Q: What does strained cells' levels (r2SCAN, without spin-orbit coupling) give for AlMg₂AgSe₄ in I4̄2m?
A: The electrons' deformation potential is 3.8 eV.

Task: estimate the strained cells' levels (r2SCAN, without spin-orbit coupling) result for Cu2Ga2TeSe3 in C2.
Answer: electrons' deformation potential 6.4 eV

Q: What does strained cells' levels (r2SCAN, without spin-orbit coupling) give for AgCuInGaTe4 in I-4?
A: The electrons' deformation potential is 6.0 eV.

Task: estimate the strained cells' levels (r2SCAN, without spin-orbit coupling) result for Ga₂SrAs₂ in P2/m (temperature: 300, bands: hse06, carriers: electrons, doping: 18).
Answer: electrons' deformation potential 3.7 eV

Task: estimate the strained cells' levels (r2SCAN, without spin-orbit coupling) result for CdZn4Se5 in I-4m2.
Answer: electrons' deformation potential 5.7 eV

Task: estimate the strained cells' levels (r2SCAN, without spin-orbit coupling) result for Zn₄SeS₃ in R3m.
Answer: electrons' deformation potential 6.6 eV

Task: estimate the strained cells' levels (r2SCAN, without spin-orbit coupling) result for Cu2InBS4 in I-4.
Answer: electrons' deformation potential 6.6 eV

Task: estimate the strained cells' levels (r2SCAN, without spin-orbit coupling) result for Cu₂SrGeS₄ in I4̄2m.
Answer: electrons' deformation potential 0.8 eV

Task: estimate the strained cells' levels (r2SCAN, without spin-orbit coupling) result for LaF₃ in P6₃/mmc.
Answer: electrons' deformation potential 6.2 eV

Task: estimate the strained cells' levels (r2SCAN, without spin-orbit coupling) result for In₂Bi₄S₉ in P3̄c1.
Answer: electrons' deformation potential 3.1 eV

Task: estimate the strained cells' levels (r2SCAN, without spin-orbit coupling) result for BiLi₅S₄ in P2/m (temperature: 900, bands: hse06, carriers: electrons, doping: 19).
Answer: electrons' deformation potential 4.3 eV

Task: estimate the strained cells' levels (r2SCAN, without spin-orbit coupling) result for Mg₅Te₄S in I4̄m2.
Answer: electrons' deformation potential 1.1 eV

Q: What does strained cells' levels (r2SCAN, without spin-orbit coupling) give for CdSiAsP in I212121?
A: The electrons' deformation potential is 1.7 eV.

Task: estimate the strained cells' levels (r2SCAN, without spin-orbit coupling) result for Al₂Ag₂Te₃Se in C2.
Answer: electrons' deformation potential 5.1 eV

Q: What does strained cells' levels (r2SCAN, without spin-orbit coupling) give for AlCd₂AgS₄ in I4̄?
A: The electrons' deformation potential is 4.5 eV.

Task: estimate the strained cells' levels (r2SCAN, without spin-orbit coupling) result for Ca₂P₂Se₆ in P2₁/c.
Answer: electrons' deformation potential 0.8 eV

Q: What does strained cells' levels (r2SCAN, without spin-orbit coupling) give for beta-GaSe in P63/mmc?
A: The electrons' deformation potential is 4.9 eV.

Task: estimate the strained cells' levels (r2SCAN, without spin-orbit coupling) result for ZnBeSi₂P₄ in I4̄2m (temperature: 600, bands: hse06, carriers: electrons, doping: 19).
Answer: electrons' deformation potential 2.6 eV

Q: What does strained cells' levels (r2SCAN, without spin-orbit coupling) give for CdCu₂GeSe₃S in Cm?
A: The electrons' deformation potential is 5.5 eV.

Task: estimate the strained cells' levels (r2SCAN, without spin-orbit coupling) result for zinc-blende CdTe.
Answer: electrons' deformation potential 5.3 eV

Task: estimate the strained cells' levels (r2SCAN, without spin-orbit coupling) result for SnPbTe₂ in R3̄m.
Answer: electrons' deformation potential 2.9 eV

Task: estimate the strained cells' levels (r2SCAN, without spin-orbit coupling) result for GaZn₂O₂N in Cmc2₁.
Answer: electrons' deformation potential 4.6 eV

Task: estimate the strained cells' levels (r2SCAN, without spin-orbit coupling) result for Cu₂Sr₄O₇ in P2₁/c.
Answer: electrons' deformation potential 0.6 eV

Q: What does strained cells' levels (r2SCAN, without spin-orbit coupling) give for W₂SrO₆ in C2/m?
A: The electrons' deformation potential is 1.8 eV.

Task: estimate the strained cells' levels (r2SCAN, without spin-orbit coupling) result for In₂BaTe₂S₂ in Cccm.
Answer: electrons' deformation potential 1.5 eV

Task: estimate the strained cells' levels (r2SCAN, without spin-orbit coupling) result for AgZn2InSe4 in I-42m (temperature: 900, bands: hse06, carriers: electrons, doping: 19).
Answer: electrons' deformation potential 5.1 eV

Task: estimate the strained cells' levels (r2SCAN, without spin-orbit coupling) result for ScAuS₂ in R3̄m.
Answer: electrons' deformation potential 2.1 eV

Q: What does strained cells' levels (r2SCAN, without spin-orbit coupling) give for BeCu₂GeTe₄ in I4̄?
A: The electrons' deformation potential is 3.7 eV.

Q: What does strained cells' levels (r2SCAN, without spin-orbit coupling) give for W₂Bi₃SbO₁₂ in P1?
A: The electrons' deformation potential is 2.2 eV.

Q: What does strained cells' levels (r2SCAN, without spin-orbit coupling) give for InZn₂AgTe₄ in I4̄2m?
A: The electrons' deformation potential is 6.2 eV.

Q: What does strained cells' levels (r2SCAN, without spin-orbit coupling) give for β-KSiH₃ in Pnma?
A: The electrons' deformation potential is 2.1 eV.

Q: What does strained cells' levels (r2SCAN, without spin-orbit coupling) give for GaS₂ in P1̄?
A: The electrons' deformation potential is 3.9 eV.